formula; space group; case; theory; strain energy Es [meV per atom]; average of the two in-plane principal stresses (tension taken as positive) [GPa]
Hf1 Nb2 O8 Zr1; Pmm2; +2.25% equibiaxial strain in (001); MACE-MPA-0 (machine-learned potential); 18.39; 11.40
Mg1 Pb2 S2 Se1; P-3m1; +1% equibiaxial strain in (0001); r2SCAN+rVV10; 1.328; 0.921